Within DFT (LDA), In3AlCd2O8 (R-3m) is found to have an electron effective mass m* of 0.16 m₀.

GaIn2P3 (C222_1) was studied in DFT-PBE (remark: without LO-TO splitting), where its top zone-centre optical mode equals 338 cm^-1.

Within rev-vdW-DF2, WTiAg2S6 (R3) (on the lattice of Ag2HfWS6) is found to have a computed band gap of 0.40 eV.

Within revTPSS, WTiN (P3m1) (-3% uniaxial strain along [0001]) is found to have a DOS near EF (about ±0.2 eV) of 0.368 states/eV per atom and a ⟨vF⟩ of 5.470 10⁵ m/s.

A sheet of CrVCl6 (+0.75% biaxial strain in its plane) was studied in DFT-PBEsol, where its mean nearest-neighbor separation equals 2.333 Å, its vertical distance between the top and bottom atoms equals 2.655 Å, its shortest Cr–neighbor distance in the first coordination shell equals 2.330 Å and its longest Cr–X distance (X = first-shell neighbor) equals 2.330 Å.

Co8MoNbTa2 (P3m1) was studied in DFT-PBEsol, where its net spin moment equals 0.42 μ_B/atom.

GaInMn6C2 (P4/mmm) (+3% biaxial strain in the (001) plane) was studied in MACE-MPA-0 (machine-learned potential), where its average volume per atom equals 12.6 Å³/atom.

Within DFT-PBEsol, NiCoFe2 (Pmmm) (+0.5% uniaxial strain along [010]) is found to have a longest Co–X distance (X = first-shell neighbor) of 2.498 Å.

HfZr2SiO8 (P2/m) was studied in SevenNet-l3i5 (machine-learned potential), where its ΔEf equals -3.08 eV per atom.

delafossite copper indium oxide (R-3m) was studied in AM05, where its single-crystal elastic constant C11 equals 167.5 GPa, its single-crystal elastic constant C12 equals 72.98 GPa, its single-crystal elastic constant C13 equals 102.9 GPa and its single-crystal elastic constant C33 equals 320.6 GPa.

PtCo2PdGe2 (P-6m2) was studied in PET-OMat-S (machine-learned potential), where its average volume per atom equals 13.9 Å³/atom.

SnGe2Si5 (P3m1) (+1.6% biaxial strain in the (0001) plane, other dimensions held) was studied in PBEsol+SOC, where its DOS near EF (about ±0.2 eV) equals 0.104 states/eV per atom.